{"formula": "Ag2ZnSnS3Se", "sg": "Cm", "xc": "PET-OMAD-S+D3(BJ) (machine-learned potential)", "formation enthalpy [eV/atom]": -0.37}
{"formula": "Ca4YScS6", "sg": "C2/m", "case": "on the lattice of Ca4YScSe6", "xc": "HSE06 hybrid DFT", "density of states within about 0.4 eV of the Fermi energy [states/eV per atom]": 0.343}
{"formula": "BiZnTi", "sg": "I4/mmm", "case": "[110]–[001] shear strain: +5.4%", "xc": "r2SCAN meta-GGA", "density of states within about 0.2 eV of the Fermi energy [states/eV per atom]": 0.568, "strain energy per atom [meV per atom]": 8.520, "σ_shear [GPa]": 2.467}
{"formula": "hexagonal Al₄SiC₄", "case": "+1.5% [112̄0] uniaxial strain", "xc": "r2SCAN meta-GGA", "remark": "doubtful: a label or description may not fit the structure that was computed", "longest Al–neighbour distance in the first coordination sphere [angstrom]": 2.167}
{"formula": "Ti2TaAl5", "sg": "Pmm2", "xc": "DFT (PBEsol)", "density of states within about 0.2 eV of the Fermi energy [states/eV per atom]": 0.476, "polycrystalline shear modulus in the Voigt-Reuss-Hill approximation [GPa]": 84.68, "Young's modulus E in the Hill approximation [GPa]": 207.6, "polycrystalline Poisson's ratio ν (Hill average)": 0.226, "longitudinal wave velocity of the polycrystalline aggregate [km/s]": 6.635, "polycrystalline shear wave velocity [km/s]": 3.950}
{"formula": "Al₂Bi₂BaO₇", "sg": "R32", "case": "+0.75% isotropic strain within the (0001) plane", "xc": "DD-PBE0", "calculated lowest direct band-gap energy E_dir [eV]": 5.907}
{"formula": "SnNiMo", "sg": "P6₃/mmc", "case": "keeping the NbNiSn lattice", "xc": "DFT-LDA", "calculated E_gap [eV]": 0.00}
{"formula": "RuGe₂", "sg": "C2/m", "case": "+1% [100] uniaxial strain", "xc": "HSE06 hybrid DFT", "remark": "doubtful", "calculated lowest direct band-gap energy E_dir [eV]": 0.578}
{"formula": "AlGaZnS₂O₂", "sg": "C2", "case": "-2% isotropic strain within the (001) plane", "xc": "DFT (PBEsol)", "atomic volume [Å^3/atom]": 15.8}
{"formula": "PdHfGe", "sg": "P6̄m2", "xc": "HSE06 hybrid DFT", "remark": "doubtful: it includes the strain energy of another functional's geometry", "formation enthalpy [eV/atom]": -0.85}
{"formula": "GaZn₂Ti₃", "sg": "P3̄m1", "xc": "PET-OMat-S (machine-learned potential)", "frequency of the lowest Γ-point optical mode (negative values denote imaginary frequencies) [1/cm]": 90.26}
{"formula": "W₂Ti", "sg": "P3̄m1", "xc": "MS1", "formation enthalpy [eV/atom]": -0.08}